Calculated properties

According to DFT (r2SCAN), S substituting for N (site 8 of 8) in GeSi5N8 (Pm) (1 in 24) has a lattice constant a of 7.666 Å, a lattice constant b of 2.996 Å, a lattice constant c of 7.786 Å, a mean distance from the doped site to its 3 nearest neighbours of 2.116 Å and a change in volume per atom of 2.610 %. According to DFT (r2SCAN), the (010) surface plane of ordered Hf0.5Ti0.5N (#59) (film thickness 6.6 Å) has a mean distance to the nearest neighbour of 2.124 Å, a distance between the film's outermost nuclei of 4.523 Å and a shortest distance between two atoms of 2.009 Å. According to DFT (LDA), neutral antisite Nb on the Ga sublattice in Hf3Nb2Ga3 (#193) (32-atom supercell, referenced to the pure elements) has a defect formation energy of 1.97 eV. According to r²SCAN+rVV10, the (11-20) surface plane of GeSi2 (#156) (H-passivated thin film, t = 7.8 Å) has a computed smallest direct gap of 1.421 eV. According to DFT (r2SCAN), Mn substituting for Ag in delafossite LuAgO2 (R-3m) (1 in 7) (remark: doubtful: it includes the strain energy of another functional's geometry) has a substitution energy of -0.92 eV. Experimentally, bulk SnSe2 (CdI2 type (C6), P-3m1) has a band gap of 1.0 eV (indirect). At the PBE0@PBE level, a 2D slab of CdI2-type tin diselenide (3-layer stack) shows a computed band gap of 1.90 eV. At the DFT (PBEsol) level, the (11-20) surface plane of wurtzite aluminum phosphide (#186) (film thickness 7.7 Å) shows an electron affinity of 4.08 eV. At the DFT (PBEsol) level, the (100) surface plane of niobium arsenide (#109) (film thickness 6.9 Å) shows a surface energy of 2.49 J/m². According to DFT (r2SCAN), RuIr (R-3m) has a lattice constant a of 2.700 Å and a lattice constant c of 13.24 Å. According to PET-OMAD-S (machine-learned potential), the (11-20) surface of AuCuSn2 (P312) (3.7 Å film) has a surface energy of 0.66 J/m². At the PET-OMat-S (machine-learned potential) level, Ba3Al3SiGe2 (#155) shows a volume of 28.5 Å³ per atom. According to HSE03, a neutral Ge vacancy in a sheet of germanium monosulfide (32-atom simulation cell) has an ionization potential of 5.51 eV.